Computed values

Ca6 F3 N2 O1 (space group C2/m) by r²SCAN => mean Bader basin volume V_Bader of Ca 13.4 Å^3, mean Bader basin volume V_Bader of O 17.1 Å^3, mean Bader basin volume V_Bader of N 19.9 Å^3, mean Bader basin volume V_Bader of F 15.4 Å^3
As2 O8 Sn1 Sr1 (space group P-3) by r²SCAN => mean Bader basin volume V_Bader of Sr 18.1 Å^3, mean Bader basin volume V_Bader of Sn 9.6 Å^3, mean Bader basin volume V_Bader of As 7.7 Å^3, mean Bader basin volume V_Bader of O 15.3 Å^3
AgMnF4·4H2O (space group P21/m) by r2SCAN+U+rVV10 => mean Bader basin volume V_Bader of Ag 20.1 Å^3, mean Bader basin volume V_Bader of Mn 7.6 Å^3, mean Bader basin volume V_Bader of O 16.4 Å^3, mean Bader basin volume V_Bader of H 1.5 Å^3, mean Bader basin volume V_Bader of F 14.9 Å^3
Ca4 P2 Te1 (space group I-42d) by r2SCAN+rVV10 => mean Bader basin volume V_Bader of Ca 14.4 Å^3, mean Bader basin volume V_Bader of P 38.4 Å^3, mean Bader basin volume V_Bader of Te 43.9 Å^3
Mg4 Pd1 Zn2 (space group R-3m) by r²SCAN => mean Bader basin volume V_Bader of Mg 7.3 Å^3, mean Bader basin volume V_Bader of Pd 30.8 Å^3, mean Bader basin volume V_Bader of Zn 34.7 Å^3
F5 Na4 O2 (space group C2/m) by r²SCAN => mean Bader basin volume V_Bader of Na 8.1 Å^3, mean Bader basin volume V_Bader of O 10.7 Å^3, mean Bader basin volume V_Bader of F 16.2 Å^3
Cr1 Ru1 Ti2 (space group P4/mmm) by r²SCAN => mean Bader basin volume V_Bader of Ti 10.2 Å^3, mean Bader basin volume V_Bader of Cr 15.8 Å^3, mean Bader basin volume V_Bader of Ru 21.9 Å^3
MgPt2Zn (space group P4/mmm) by r²SCAN => mean Bader basin volume V_Bader of Mg 5.2 Å^3, mean Bader basin volume V_Bader of Pt 22.0 Å^3, mean Bader basin volume V_Bader of Zn 10.0 Å^3
Ca1 In2 (space group Imma) by r²SCAN => mean Bader basin volume V_Bader of Ca 16.2 Å^3, mean Bader basin volume V_Bader of In 32.9 Å^3
Ag2 Ce1 K2 Se4 (space group C2/m) by r2SCAN+rVV10 => mean Bader basin volume V_Bader of K 21.3 Å^3, mean Bader basin volume V_Bader of Ag 20.2 Å^3, mean Bader basin volume V_Bader of Ce 19.4 Å^3, mean Bader basin volume V_Bader of Se 34.1 Å^3
NbN (space group P-62m) by r²SCAN => mean Bader basin volume V_Bader of Nb 12.6 Å^3, mean Bader basin volume V_Bader of N 10.3 Å^3
C13H24ClNO (space group P-1) by r2SCAN+rVV10 => mean Bader basin volume V_Bader of C 9.7 Å^3, mean Bader basin volume V_Bader of H 5.8 Å^3, mean Bader basin volume V_Bader of O 19.3 Å^3, mean Bader basin volume V_Bader of N 7.2 Å^3, mean Bader basin volume V_Bader of Cl 34.6 Å^3
B4 Cr1 Dy1 (space group Pbam) by r²SCAN => mean Bader basin volume V_Bader of Dy 13.4 Å^3, mean Bader basin volume V_Bader of Cr 9.4 Å^3, mean Bader basin volume V_Bader of B 9.0 Å^3
C11H12N4O (space group C2/c) by r2SCAN+rVV10 => mean Bader basin volume V_Bader of C 9.6 Å^3, mean Bader basin volume V_Bader of H 5.0 Å^3, mean Bader basin volume V_Bader of O 16.8 Å^3, mean Bader basin volume V_Bader of N 16.1 Å^3
Eu1 Si6 (space group Cmcm) by r²SCAN => mean Bader basin volume V_Bader of Eu 19.8 Å^3, mean Bader basin volume V_Bader of Si 18.7 Å^3
P1 V3 (space group P42/n) by r²SCAN => mean Bader basin volume V_Bader of V 11.3 Å^3, mean Bader basin volume V_Bader of P 17.1 Å^3
PrCuGe2 (space group Cmcm) by r²SCAN => mean Bader basin volume V_Bader of Pr 21.0 Å^3, mean Bader basin volume V_Bader of Cu 14.6 Å^3, mean Bader basin volume V_Bader of Ge 21.3 Å^3
Mn2 O6 Sn1 Tl1 (space group P1) by r2SCAN+U => mean Bader basin volume V_Bader of Tl 15.9 Å^3, mean Bader basin volume V_Bader of Mn 9.0 Å^3, mean Bader basin volume V_Bader of Sn 10.5 Å^3, mean Bader basin volume V_Bader of O 12.8 Å^3
Ti3MnIr4 (space group P4/mmm) by r²SCAN => mean Bader basin volume V_Bader of Ti 8.7 Å^3, mean Bader basin volume V_Bader of Mn 10.1 Å^3, mean Bader basin volume V_Bader of Ir 20.5 Å^3
N1 Sn1 Sr3 (space group C2/m) by r2SCAN+rVV10 => mean Bader basin volume V_Bader of Sr 22.3 Å^3, mean Bader basin volume V_Bader of Sn 62.7 Å^3, mean Bader basin volume V_Bader of N 19.6 Å^3
Mg1 O7 Si2 Sr2 (space group P21/c) by r²SCAN => mean Bader basin volume V_Bader of Sr 17.0 Å^3, mean Bader basin volume V_Bader of Mg 5.0 Å^3, mean Bader basin volume V_Bader of Si 2.8 Å^3, mean Bader basin volume V_Bader of O 16.8 Å^3
As2 Co1 Ni1 Ti4 (space group Pm) by r²SCAN => mean Bader basin volume V_Bader of Ti 10.5 Å^3, mean Bader basin volume V_Bader of Co 17.1 Å^3, mean Bader basin volume V_Bader of Ni 17.1 Å^3, mean Bader basin volume V_Bader of As 21.1 Å^3
Br6 Cu1 Mn2 (space group Ibam) by r2SCAN+U+rVV10 => mean Bader basin volume V_Bader of Cu 13.9 Å^3, mean Bader basin volume V_Bader of Mn 14.8 Å^3, mean Bader basin volume V_Bader of Br 37.4 Å^3
Li1 Pd2 Sn4 Yb1 (space group Amm2) by r²SCAN => mean Bader basin volume V_Bader of Li 4.3 Å^3, mean Bader basin volume V_Bader of Yb 17.2 Å^3, mean Bader basin volume V_Bader of Pd 23.4 Å^3, mean Bader basin volume V_Bader of Sn 26.6 Å^3
Ag1 Ga1 Mg1 Y1 (space group F-43m) by r²SCAN => mean Bader basin volume V_Bader of Y 16.2 Å^3, mean Bader basin volume V_Bader of Mg 6.8 Å^3, mean Bader basin volume V_Bader of Ag 29.1 Å^3, mean Bader basin volume V_Bader of Ga 30.1 Å^3
UNiAl (space group P-62m) by r²SCAN => mean Bader basin volume V_Bader of U 21.2 Å^3, mean Bader basin volume V_Bader of Ni 19.7 Å^3, mean Bader basin volume V_Bader of Al 11.9 Å^3
Ge3 In1 La4 (space group Pmm2) by r²SCAN => mean Bader basin volume V_Bader of La 26.5 Å^3, mean Bader basin volume V_Bader of In 31.9 Å^3, mean Bader basin volume V_Bader of Ge 30.1 Å^3
Ca3 Ga2 Ge2 (space group Immm) by r²SCAN => mean Bader basin volume V_Bader of Ca 15.3 Å^3, mean Bader basin volume V_Bader of Ga 24.8 Å^3, mean Bader basin volume V_Bader of Ge 36.2 Å^3
At2 Fr1 O6 Rb1 (space group Pm) by r²SCAN => mean Bader basin volume V_Bader of Fr 33.8 Å^3, mean Bader basin volume V_Bader of Rb 25.5 Å^3, mean Bader basin volume V_Bader of At 16.8 Å^3, mean Bader basin volume V_Bader of O 16.4 Å^3
Al3 Sb3 Ti10 (space group P-62m) by r²SCAN => mean Bader basin volume V_Bader of Ti 13.4 Å^3, mean Bader basin volume V_Bader of Al 21.9 Å^3, mean Bader basin volume V_Bader of Sb 28.2 Å^3
F2 O1 Te1 (space group P21) by r²SCAN => mean Bader basin volume V_Bader of Te 16.6 Å^3, mean Bader basin volume V_Bader of O 14.5 Å^3, mean Bader basin volume V_Bader of F 15.1 Å^3
Zr7S12 (space group P-1) by r²SCAN => mean Bader basin volume V_Bader of Zr 12.9 Å^3, mean Bader basin volume V_Bader of S 27.5 Å^3